DFT results

Ag at the Σ13 symmetric tilt grain boundary of fcc Cu with boundary plane (510) and tilt axis [001] (substituting for Cu 2.2 Å from the boundary plane, one solute atom per 0.98 nm²) was studied in DFT (r2SCAN) (remark: this method missed its lab check), where its segregation energy from a substitutional site in bulk Cu (negative if bound) equals -0.23 eV.